Computed values

Formula, System, Method, Remark, Result
Si–N bond-breaking reaction of Si(NHSiH3)(OH)2-NHSiH3 (a cluster representing silicon nitride) with HF and HCl in water, "associative reaction path, 1 M etchant as a preformed complex, 3 added explicit waters", PBE0-D3(BJ)/SMD//B3LYP-D4, this method missed its lab check, "G_rel of the reactant complex (RC) at 25 °C, with the infinitely separated reactants set to zero -3.1 kJ/mol; Gibbs activation energy ΔG‡ of TS1 measured from the separate reactants (3 H transfers with formation of the Si-F bond, 25 °C) 28.4 kJ/mol; ΔG(INT) vs. separated reactants (adduct, 25 °C) -18.2 kJ/mol; Gibbs energy of the Si–N cleavage transition state (TS2) at 25 °C measured from the reactants at infinite separation -5.3 kJ/mol; G_rel of the product complex (25 °C, reference: infinitely separated reactants) -68.4 kJ/mol"
aqueous cleavage of the Si-O bond of Si(CH3)2-O in the ring Si(CH3)2O(SiH2O)3 (a cluster model of a low-k organosilicate) by F⁻, "with 3 extra explicit water molecules and 1 M etchant, via an associative route", LC-ωPBE-D3(BJ)/SMD//B3LYP-D4, this method missed its lab check, "G_rel of the reactant complex (RC) at 25 °C, with the infinitely separated reactants set to zero 44.2 kJ/mol; Gibbs energy of activation Δ‡G for TS1 measured from the isolated reactants (formation of the Si-F bond, 25 °C) 71.7 kJ/mol; ΔG(INT) vs. separated reactants (adduct, 25 °C) 69.3 kJ/mol; Gibbs energy of the Si–O cleavage transition state (TS2) at 25 °C measured from the reactants at infinite separation 90.0 kJ/mol; G_rel of the product complex (25 °C, reference: infinitely separated reactants) 62.6 kJ/mol"
the aqueous cleavage of the Si-O bond of Si(OH)3-OC(O)CH3 (a cluster model of deposited SiO2) by water (helped by H3PO4), "3 further explicit waters, etchant at 1 mol/L, associative path", ωB97M-V/C-PCM//B3LYP-D4, this method missed its lab check, "G_rel of the reactant complex (RC) at 25 °C, with the infinitely separated reactants set to zero 20.3 kJ/mol; ΔG of the first intermediate (adduct) vs. separated reactants at 25 °C 49.7 kJ/mol; relative Gibbs energy of the adduct INT2 (25 °C, separated reactants as zero) 39.0 kJ/mol; ΔG‡ for Si-O bond cleavage via TS3 measured from the separated reactants at 25 °C 51.4 kJ/mol; G_rel of the product complex (25 °C, reference: infinitely separated reactants) -1.3 kJ/mol"
the aqueous oxidation of the Si-Si bond of SiH2(SiH3)-SiH3 (a cluster model of silicon) by HO2⁻, "4 further explicit waters, etchant at 1 mol/L, multistep oxidation", LC-ωPBE-D3(BJ)/SMD//B3LYP-D4, this method missed its lab check, "G_rel of the reactant complex (RC) at 25 °C, with the infinitely separated reactants set to zero 17.6 kJ/mol; Gibbs energy of activation Δ‡G for TS1 measured from the isolated reactants (formation of the Si-O bond, 25 °C) 37.9 kJ/mol; ΔG (separated reactants → intermediate, bond uncleaved, T = 25 °C) 23.1 kJ/mol; ΔG(TS2) vs. separated reactants (Si–O formation, Si–Si and O–O scission, H transfer, 25 °C) 73.7 kJ/mol; G_rel of the product complex (25 °C, reference: infinitely separated reactants) -482.7 kJ/mol"
aqueous-phase reaction Si(C6H5)(OH)2-OSiH3 + H3PO4 breaking the Si-O bond (cluster model of a low-k film or silane monolayer), "with 3 extra explicit water molecules and 1 M etchant, via an associative route", r2SCAN-D4/SMD//B3LYP-D4, this method missed its lab check, "G_rel of the reactant complex (RC) at 25 °C, with the infinitely separated reactants set to zero 9.1 kJ/mol; ΔG of the first intermediate (adduct) vs. separated reactants at 25 °C 46.9 kJ/mol; G(TS2) − G(separated reactants) for H transfer at 25 °C 57.4 kJ/mol; relative Gibbs energy of the adduct INT2 (25 °C, separated reactants as zero) 57.6 kJ/mol; ΔG‡ for Si-O bond cleavage via TS3 measured from the separated reactants at 25 °C 66.1 kJ/mol; G_rel of the product complex (25 °C, reference: infinitely separated reactants) 14.2 kJ/mol"
Ge–O bond rupture on acid hydrolysis of Ge(OH)3-OH with H3O⁺ in aqueous medium, "with 3 extra explicit water molecules and 1 M etchant, via an associative route", ωB97M-V/C-PCM//B3LYP-D4, "this method missed its lab check; probably too high, as the hydronium must stay beside the bond", "G_rel of the reactant complex (RC) at 25 °C, with the infinitely separated reactants set to zero 28.8 kJ/mol; ΔG‡(TS1) vs. separated reactants (Ge–O formation + H transfer, 25 °C) 44.7 kJ/mol; ΔG(INT) vs. separated reactants (adduct, 25 °C) 46.6 kJ/mol; Gibbs free energy ΔG at 25 °C of the second transition state, in which the Ge–O bond breaks and H is transferred, referenced to infinitely separated reactants 45.5 kJ/mol; G_rel of the product complex (25 °C, reference: infinitely separated reactants) 26.9 kJ/mol"
"aqueous cleavage of the Zn-O bond of Zn(OH)(H2O)2-OSn(OH)3 (a cluster model of an oxide of In, Ga, Zn or Sn, such as IGZO or ITO) by F⁻", "3 extra explicit H2O, [etchant] = 1 M, incoming ligand coordinates to the metal first", r2SCAN-D4/SMD//B3LYP-D4, "this method missed its lab check; includes the metal's uptake of water; the metal may hold too few waters; forms with a further bridge, which can be much lower, were left out", "G_rel of the reactant complex (RC) at 25 °C, with the infinitely separated reactants set to zero -95.8 kJ/mol; Gibbs energy of activation Δ‡G for TS1 measured from the isolated reactants (formation of the Zn-F bond, 25 °C) -81.3 kJ/mol"
aqueous oxidation of the Si-Si bond of SiH(OSiH3)2-SiH3 (a cluster model of silicon's native oxide) by ClO⁻, "3 more waters included explicitly, 1 mol dm⁻³ etchant, oxidation proceeds stepwise", ωB97M-V/SMD//B3LYP-D4, this method missed its lab check, "G_rel of the reactant complex (RC) at 25 °C, with the infinitely separated reactants set to zero 32.2 kJ/mol; Gibbs energy of activation Δ‡G for TS1 measured from the isolated reactants (formation of the Si-O bond, 25 °C) 35.3 kJ/mol; ΔG(INT) vs. separated reactants (adduct, 25 °C) 18.2 kJ/mol; Gibbs energy of the second transition state relative to the separated reactants (Si-O forms, Si-Si breaks and O-Cl breaks, 25 °C) 33.7 kJ/mol; G_rel of the product complex (25 °C, reference: infinitely separated reactants) -499.3 kJ/mol"
breaking of the silicon–silicon bond in SiH3-SiH3 (a molecular model of silicon) by the OH⁻ ion in water, "with 2 extra explicit water molecules and 1 M etchant, via an associative route", DLPNO-CCSD(T)/CBS//B3LYP-D4 plus ωB97M-V/SMD solvation, this method missed its lab check, "G_rel of the reactant complex (RC) at 25 °C, with the infinitely separated reactants set to zero 29.3 kJ/mol; Gibbs energy of activation Δ‡G for TS1 measured from the isolated reactants (formation of the Si-O bond, 25 °C) 42.2 kJ/mol; ΔG of the first intermediate (adduct) vs. separated reactants at 25 °C 28.9 kJ/mol; free energy of intermediate 2, with the bond cleaved and a new group on the centre, relative to the isolated reactants at 25 °C 14.9 kJ/mol; G(TS3, H transfer) − G(isolated reactants) at 25 °C 19.2 kJ/mol; G_rel of the product complex (25 °C, reference: infinitely separated reactants) -83.4 kJ/mol"
OH⁻-induced splitting of the Si–N bond of the water-solvated silicon nitride cluster Si(NH2)2(OH)-NHSiH3, "with 2 extra explicit water molecules and 1 M etchant, via an associative route", PBE0-D3(BJ)/SMD//B3LYP-D4, this method missed its lab check, "G_rel of the reactant complex (RC) at 25 °C, with the infinitely separated reactants set to zero -8.0 kJ/mol; ΔG‡(TS1) vs. separated reactants (Si–O formation + H transfer, 25 °C) 59.7 kJ/mol; ΔG(INT) vs. separated reactants (adduct, 25 °C) 20.9 kJ/mol; ΔG(TS2, Si–N cleavage + 2 H transfers) vs. separated reactants at 25 °C 48.0 kJ/mol; G_rel of the product complex (25 °C, reference: infinitely separated reactants) -30.6 kJ/mol"
cleavage of the Ta–O bond by aqueous HF2⁻ in the TaO(OH)2-OTaO(OH)2 cluster model of Ta2O5, "2 extra explicit H2O, [etchant] = 1 M, incoming ligand coordinates to the metal first", r2SCAN-D4/SMD//B3LYP-D4, "this method missed its lab check; includes the metal's uptake of water; the metal may hold too few waters; forms with a further bridge, which can be much lower, were left out", "G_rel of the reactant complex (RC) at 25 °C, with the infinitely separated reactants set to zero -51.5 kJ/mol; free energy of intermediate 1 (bond not yet cleaved, new ligand other than water bound to the metal) at 25 °C with respect to the separated reactants -103.8 kJ/mol; G(TS2) − ΣG(isolated reactants) for the Ta–F bond-forming step at 25 °C -94.0 kJ/mol; Gibbs free energy of the second intermediate (bond intact, new non-water ligand on the metal) relative to the separated reactants at 25 °C -148.3 kJ/mol; ΔG‡ for Ta-O bond cleavage via TS3 measured from the separated reactants at 25 °C -81.3 kJ/mol; G_rel of the product complex (25 °C, reference: infinitely separated reactants) -106.3 kJ/mol"
"the aqueous cleavage of the Si-Si bond of SiF-Si at a corner of a ten-atom cage cut from silicon and capped with H, as on a (111) face (a cluster model of silicon) by HF2⁻ with NH4⁺", "3 further explicit waters, etchant at 1 mol/L, its parts already together, associative path", PBE0-D3(BJ)/SMD//B3LYP-D4, this method missed its lab check, "G_rel of the reactant complex (RC) at 25 °C, with the infinitely separated reactants set to zero 25.3 kJ/mol; ΔG‡(TS1) vs. separated reactants (Si–F formation + H transfer, 25 °C) 58.7 kJ/mol; ΔG of the first intermediate (adduct) vs. separated reactants at 25 °C 41.4 kJ/mol; free energy of intermediate 2, with the bond cleaved and a new group on the centre, relative to the isolated reactants at 25 °C 81.5 kJ/mol; free energy of the third transition state (2 hydrogen transfers) relative to the isolated reactants at 25 °C 86.9 kJ/mol; G_rel of the product complex (25 °C, reference: infinitely separated reactants) -48.0 kJ/mol"
"aqueous reaction Si(NH2)2(OH)-NH2 + F⁻ + NH4⁺ (Si–N cleavage, silicon nitride cluster model)", "associative reaction path, 1 M etchant as a preformed complex, 3 added explicit waters", DLPNO-CCSD(T)/CBS//B3LYP-D4 plus ωB97M-V/SMD solvation, this method missed its lab check, "G_rel of the reactant complex (RC) at 25 °C, with the infinitely separated reactants set to zero 13.9 kJ/mol; Gibbs energy of activation Δ‡G for TS1 measured from the isolated reactants (formation of the Si-F bond, 25 °C) 33.8 kJ/mol; ΔG(INT) vs. separated reactants (adduct, 25 °C) -22.5 kJ/mol; Gibbs energy of the Si–N cleavage transition state (TS2) at 25 °C measured from the reactants at infinite separation -0.6 kJ/mol; G_rel of the product complex (25 °C, reference: infinitely separated reactants) -61.1 kJ/mol"
aqueous cleavage of the Si-O bond of Si(NH2)2(OH)-OSiH3 (a cluster model of silicon oxynitride) by HO2⁻ (keeping its O-O bond), "with 3 extra explicit water molecules and 1 M etchant, via an associative route", PBE0-D3(BJ)/SMD//B3LYP-D4, this method missed its lab check, "G_rel of the reactant complex (RC) at 25 °C, with the infinitely separated reactants set to zero -4.6 kJ/mol; ΔG‡(TS1) vs. separated reactants (Si–O formation + H transfer, 25 °C) 45.4 kJ/mol; ΔG of the first intermediate (adduct) vs. separated reactants at 25 °C 10.2 kJ/mol; G(TS2) − G(separated reactants) for H transfer at 25 °C 20.8 kJ/mol; relative Gibbs energy of the adduct INT2 (25 °C, separated reactants as zero) -5.1 kJ/mol; ΔG‡ for Si-O bond formation via TS3 measured from the separated reactants at 25 °C 41.7 kJ/mol"
the aqueous cleavage of the Si-O bond of Si(CH3)2F-OSiH3 (a cluster model of a low-k organosilicate) by water (helped by H3PO4), "3 further explicit waters, etchant at 1 mol/L, associative path", ωB97M-V/C-PCM//B3LYP-D4, this method missed its lab check, "G_rel of the reactant complex (RC) at 25 °C, with the infinitely separated reactants set to zero 34.2 kJ/mol; Gibbs energy of activation Δ‡G for TS1 measured from the isolated reactants (formation of the Si-O bond, 25 °C) 68.7 kJ/mol; ΔG(INT) vs. separated reactants (adduct, 25 °C) 66.0 kJ/mol; ΔG(TS2, Si–O cleavage + 2 H transfers) vs. separated reactants at 25 °C 92.8 kJ/mol; G_rel of the product complex (25 °C, reference: infinitely separated reactants) 35.2 kJ/mol"
the aqueous cleavage of the Si-O bond of Si(CH3)F2-OSiH3 (a cluster model of a low-k organosilicate) by water (helped by H3PO4), "3 further explicit waters, etchant at 1 mol/L, associative path", LC-ωPBE-D3(BJ)/SMD//B3LYP-D4, this method missed its lab check, "G_rel of the reactant complex (RC) at 25 °C, with the infinitely separated reactants set to zero 22.4 kJ/mol; Gibbs energy of activation Δ‡G for TS1 measured from the isolated reactants (formation of the Si-O bond, 25 °C) 58.4 kJ/mol; ΔG of the first intermediate (adduct) vs. separated reactants at 25 °C 48.4 kJ/mol; relative Gibbs energy of the adduct INT2 (25 °C, separated reactants as zero) 54.0 kJ/mol; ΔG(TS3, Si–O cleavage + H transfer) vs. separated reactants at 25 °C 54.5 kJ/mol; G_rel of the product complex (25 °C, reference: infinitely separated reactants) 35.4 kJ/mol"
aqueous-phase hydrolysis of the Si-O linkage by water in the Si(OSiH3)(OH)2-OSiH3 cluster representing SiO2, "4 additional explicit water molecules, pure water, associative mechanism", PBE0-D3(BJ)/SMD//B3LYP-D4, this method missed its lab check, "G_rel of the reactant complex (RC) at 25 °C, with the infinitely separated reactants set to zero 8.5 kJ/mol; Gibbs energy of activation Δ‡G for TS1 measured from the isolated reactants (formation of the Si-O bond, 25 °C) 63.9 kJ/mol; ΔG of the first intermediate (adduct) vs. separated reactants at 25 °C 56.3 kJ/mol; Gibbs free energy change from the isolated reactants to the second transition state (involving 2 H transfers) at 25 °C 74.1 kJ/mol; relative Gibbs energy of the adduct INT2 (25 °C, separated reactants as zero) 75.6 kJ/mol; free energy of adduct intermediate IM3 with respect to the isolated reactants at 25 °C 75.2 kJ/mol"
aqueous-phase Si–N bond cleavage by H2O in the silicon nitride model cluster Si(NH2)2(OH)-NHSiH3, "2 additional explicit water molecules, pure water, associative mechanism", ωB97M-V/C-PCM//B3LYP-D4, this method missed its lab check, "G_rel of the reactant complex (RC) at 25 °C, with the infinitely separated reactants set to zero 14.4 kJ/mol; Gibbs activation energy ΔG‡ of TS1 measured from the separate reactants (2 H transfers with formation of the Si-O bond, 25 °C) 70.7 kJ/mol; ΔG of the first intermediate (adduct) vs. separated reactants at 25 °C 2.0 kJ/mol; G(TS2) − G(separated reactants) for H transfer at 25 °C 39.6 kJ/mol; relative Gibbs energy of the adduct INT2 (25 °C, separated reactants as zero) 41.3 kJ/mol; free energy of adduct intermediate IM3 with respect to the isolated reactants at 25 °C 31.5 kJ/mol"
cleavage of the Si–Ge bond by aqueous OH⁻ in the Si(GeH3)(OH)2-GeH3 cluster model of SiGe, "with 6 extra explicit water molecules and 1 M etchant, via an associative route", ωB97M-V/C-PCM//B3LYP-D4, this method missed its lab check, "G_rel of the reactant complex (RC) at 25 °C, with the infinitely separated reactants set to zero -27.8 kJ/mol; ΔG‡(TS1) vs. separated reactants (Si–O formation + H transfer, 25 °C) 32.8 kJ/mol; ΔG of the first intermediate (adduct) vs. separated reactants at 25 °C -8.7 kJ/mol; Gibbs energy of the Si–Ge cleavage transition state (TS2) at 25 °C measured from the reactants at infinite separation -3.8 kJ/mol; free energy of intermediate 2, with the bond cleaved and a new group on the centre, relative to the isolated reactants at 25 °C -48.5 kJ/mol; G(TS3, H transfer) − G(isolated reactants) at 25 °C -39.3 kJ/mol"
Ge–Ge bond oxidation in GeH(GeH3)2-GeH3 (a germanium cluster model) by H2SO5 in aqueous solution, "extra explicit H2O: 3, etchant: 1 M and preassociated, oxidation: single-step", ωB97M-V/C-PCM//B3LYP-D4, this method missed its lab check, "G_rel of the reactant complex (RC) at 25 °C, with the infinitely separated reactants set to zero 38.9 kJ/mol; G_rel of the product complex (25 °C, reference: infinitely separated reactants) -338.6 kJ/mol"
Si-Si scission by HF2⁻(aq) (Si model cluster: Si(OH)3-Si(SiH3)3), "with 3 extra explicit water molecules and 1 M etchant, via an associative route", ωB97M-V/C-PCM//B3LYP-D4, this method missed its lab check, "G_rel of the reactant complex (RC) at 25 °C, with the infinitely separated reactants set to zero 7.1 kJ/mol; Gibbs energy of activation Δ‡G for TS1 measured from the isolated reactants (formation of the Si-F bond, 25 °C) 49.0 kJ/mol; ΔG of the first intermediate (adduct) vs. separated reactants at 25 °C 23.8 kJ/mol; relative Gibbs energy of TS2 (Si-Si cleavage, 25 °C, separated reactants = 0) 33.0 kJ/mol; free energy of intermediate 2, with the bond cleaved and a new group on the centre, relative to the isolated reactants at 25 °C -2.9 kJ/mol; free energy of the third transition state (3 hydrogen transfers) relative to the isolated reactants at 25 °C 15.0 kJ/mol"
aqueous oxidation of the Si-H bond of Si(CH3)3-H (a cluster model of hydrogen-rich SiC or SiCO) by H2O2, "one-step oxidation pathway at c_etchant = 1 M, model with 3 additional explicit H₂O", ωB97M-V/C-PCM//B3LYP-D4, this method missed its lab check, "G_rel of the reactant complex (RC) at 25 °C, with the infinitely separated reactants set to zero 37.4 kJ/mol; G_rel of the product complex (25 °C, reference: infinitely separated reactants) -420.3 kJ/mol"
the aqueous cleavage of the Si-O bond of Si(OH)2F-OSiH3 (a cluster model of SiO2) by water, "2 further explicit waters, in pure water, associative path", ωB97M-V/C-PCM//B3LYP-D4, this method missed its lab check, "G_rel of the reactant complex (RC) at 25 °C, with the infinitely separated reactants set to zero 11.9 kJ/mol; Gibbs energy of activation Δ‡G for TS1 measured from the isolated reactants (formation of the Si-O bond, 25 °C) 38.6 kJ/mol; ΔG of the first intermediate (adduct) vs. separated reactants at 25 °C 37.2 kJ/mol; relative Gibbs energy of the adduct INT2 (25 °C, separated reactants as zero) 70.0 kJ/mol; free energy of adduct intermediate IM3 with respect to the isolated reactants at 25 °C 49.9 kJ/mol; free energy of the Si–O bond-breaking transition state TS4 relative to the isolated reactants at 25 °C 52.4 kJ/mol"
the aqueous cleavage of the Si-Si bond of Si(SiH3)F2-SiH3 (a cluster model of silicon) by F⁻, "6 further explicit waters, etchant at 1 mol/L, associative path", r2SCAN-D4/SMD//B3LYP-D4, this method missed its lab check, "G_rel of the reactant complex (RC) at 25 °C, with the infinitely separated reactants set to zero 15.2 kJ/mol; Gibbs energy of the first transition state relative to the separated reactants (Si-F forms and Si-O forms, 25 °C) 44.2 kJ/mol; ΔG of the first intermediate (adduct) vs. separated reactants at 25 °C 8.6 kJ/mol; relative Gibbs energy of TS2 (Si-Si cleavage, 25 °C, separated reactants = 0) 46.4 kJ/mol; free energy of intermediate 2, with the bond cleaved and a new group on the centre, relative to the isolated reactants at 25 °C 23.9 kJ/mol; G(TS3, H transfer) − G(isolated reactants) at 25 °C 24.1 kJ/mol"
the aqueous cleavage of the Ge-Ge bond of GeH2(GeH3)-GeH3 (a cluster model of germanium) by HF2⁻, "no further explicit waters, etchant at 1 mol/L, direct path with no adduct", PBE0-D3(BJ)/SMD//B3LYP-D4, "this method missed its lab check; with so few waters the separated reactants lie too high, so the etchant seems too reactive", "G_rel of the reactant complex (RC) at 25 °C, with the infinitely separated reactants set to zero 25.9 kJ/mol; relative Gibbs free energy of TS1 (Ge-F bond making, Ge-Ge bond breaking, 25 °C, separated reactants = 0) 135.7 kJ/mol; ΔG of the intermediate vs. separated reactants (bond broken, new group bound to the center, 25 °C) 128.8 kJ/mol; G(TS2) − G(separated reactants) for H transfer at 25 °C 132.7 kJ/mol; G_rel of the product complex (25 °C, reference: infinitely separated reactants) 53.4 kJ/mol"
"Si(SiH3)3-SiH3 + ClO⁻ reaction in water (Si–Si bond oxidation, silicon cluster model)", "3 more waters included explicitly, 1 mol dm⁻³ etchant, oxidation proceeds stepwise", LC-ωPBE-D3(BJ)/SMD//B3LYP-D4, this method missed its lab check, "G_rel of the reactant complex (RC) at 25 °C, with the infinitely separated reactants set to zero 44.7 kJ/mol; ΔG (separated reactants → intermediate, bond uncleaved, T = 25 °C) 48.9 kJ/mol; Gibbs energy of the second transition state relative to the separated reactants (Si-O forms, Si-Si breaks and O-Cl breaks, 25 °C) 74.1 kJ/mol; G_rel of the product complex (25 °C, reference: infinitely separated reactants) -420.8 kJ/mol"
cleavage of the Si–Ge bond by aqueous OH⁻ in the Si(GeH3)(SiH3)(OH)-GeH3 cluster model of SiGe, "with 3 extra explicit water molecules and 1 M etchant, via an associative route", LC-ωPBE-D3(BJ)/SMD//B3LYP-D4, this method missed its lab check, "G_rel of the reactant complex (RC) at 25 °C, with the infinitely separated reactants set to zero -11.3 kJ/mol; Gibbs energy of activation Δ‡G for TS1 measured from the isolated reactants (formation of the Si-O bond, 25 °C) 52.0 kJ/mol; ΔG of the first intermediate (adduct) vs. separated reactants at 25 °C 21.0 kJ/mol; free energy of intermediate 2, with the bond cleaved and a new group on the centre, relative to the isolated reactants at 25 °C 5.7 kJ/mol; G(TS3, H transfer) − G(isolated reactants) at 25 °C 13.7 kJ/mol; G_rel of the product complex (25 °C, reference: infinitely separated reactants) -68.8 kJ/mol"
"TiF3-OSi(OH)3 + OH⁻ reaction in water (Ti–O bond breaking, Ti silicate cluster model)", "3 additional explicit water molecules, 1 M etchant, hydrolysis", r2SCAN-D4/SMD//B3LYP-D4, "this method missed its lab check; includes the metal's uptake of water; the metal may hold too few waters; forms with a further bridge, which can be much lower, were left out", "G_rel of the reactant complex (RC) at 25 °C, with the infinitely separated reactants set to zero -108.1 kJ/mol; ΔG‡ (Ti–O cleavage, 25 °C, vs. separated reactants) -78.1 kJ/mol; G_rel of the product complex (25 °C, reference: infinitely separated reactants) -94.2 kJ/mol"
cleavage of the Si–O bond in Si(OH)3-OH by aqueous HF2⁻, "with 2 extra explicit water molecules and 1 M etchant, via an associative route", LC-ωPBE-D3(BJ)/SMD//B3LYP-D4, this method missed its lab check, "G_rel of the reactant complex (RC) at 25 °C, with the infinitely separated reactants set to zero 6.6 kJ/mol; Gibbs energy of activation Δ‡G for TS1 measured from the isolated reactants (formation of the Si-F bond, 25 °C) 48.4 kJ/mol; ΔG(INT) vs. separated reactants (adduct, 25 °C) 29.2 kJ/mol; Gibbs free energy ΔG at 25 °C of the second transition state, in which the Si–O bond breaks and H is transferred, referenced to infinitely separated reactants 48.4 kJ/mol; G_rel of the product complex (25 °C, reference: infinitely separated reactants) 0.0 kJ/mol"
H3PO4-induced splitting of Si(OH)3-OSi(OSiH3)3 (SiO2 model cluster) at its Si–O bond under aqueous conditions, "with 3 extra explicit water molecules and 1 M etchant, via an associative route", PBE0-D3(BJ)/SMD//B3LYP-D4, this method missed its lab check, "G_rel of the reactant complex (RC) at 25 °C, with the infinitely separated reactants set to zero 11.7 kJ/mol; Gibbs energy of activation Δ‡G for TS1 measured from the isolated reactants (formation of the Si-O bond, 25 °C) 52.4 kJ/mol; ΔG of the first intermediate (adduct) vs. separated reactants at 25 °C 49.8 kJ/mol; G(TS2) − G(separated reactants) for H transfer at 25 °C 61.2 kJ/mol; relative Gibbs energy of the adduct INT2 (25 °C, separated reactants as zero) 65.3 kJ/mol; ΔG‡ for Si-O bond cleavage via TS3 measured from the separated reactants at 25 °C 71.0 kJ/mol"
"aqueous cleavage of the Si-Si bond of SiHF-Si on an edge of a ten-atom silicon cage capped with H, as on a (100) face (a cluster model of silicon), by HF with H3O⁺", "associative reaction path, 1 M etchant as a preformed complex, 3 added explicit waters", PBE0-D3(BJ)/SMD//B3LYP-D4, this method missed its lab check, "G_rel of the reactant complex (RC) at 25 °C, with the infinitely separated reactants set to zero 26.9 kJ/mol; ΔG(INT) vs. separated reactants (adduct, 25 °C) 54.7 kJ/mol; Gibbs free energy of TS2 (Si–Si cleavage with 2 H transfers) relative to the separated reactants at 25 °C 108.7 kJ/mol; G_rel of the product complex (25 °C, reference: infinitely separated reactants) -40.5 kJ/mol"
reaction of the F⁻ anion with Sc(OH)2(H2O)–NHSc(OH)2(H2O) (model compound for ScN) that cleaves the Sc–N linkage in water, "3 extra explicit H2O, [etchant] = 1 M, incoming ligand coordinates to the metal first", r2SCAN-D4/SMD//B3LYP-D4, "this method missed its lab check; includes the metal's uptake of water; the metal may hold too few waters; forms with a further bridge, which can be much lower, were left out", "G_rel of the reactant complex (RC) at 25 °C, with the infinitely separated reactants set to zero -51.5 kJ/mol; Gibbs energy of activation Δ‡G for TS1 measured from the isolated reactants (formation of the Sc-F bond, 25 °C) -20.5 kJ/mol; G_rel of the product complex (25 °C, reference: infinitely separated reactants) -141.3 kJ/mol"